Simulation summary

compound, space group, functional, modulus of elasticity in shear [GPa], E-modulus [GPa]
Bi₃Tl₃Ho₁₀, P6̄2m, r²SCAN+rVV10, 44, 109
NbAg₂CsSe₄, Ama2, r²SCAN+rVV10, 7, 19
Mn₃Fe₃P₄O₁₆, P1̄, DFT (r2SCAN), 41, 106
FeSrSbO₆, P312, DFT (r2SCAN), 49, 128
NbRhSb, F-43m, DFT (r2SCAN), 46, 127
delafossite copper aluminum oxide, R3̄m, DFT (r2SCAN), 89, 230
Zr₂Ba₃O₇, I4/mmm, DFT (r2SCAN), 70, 179
AlAuY₂, Amm2, DFT (r2SCAN), 35, 90
Heusler InPd₂Sc, -, DFT (r2SCAN), 44, 120
In₃Sc₂, P4/m, DFT (PBEsol), 41, 103
PdYSr, P2₁/c, DFT (r2SCAN), 17, 44
Y4Mg3Zn, P4/mmm, DFT (r2SCAN), 29, 72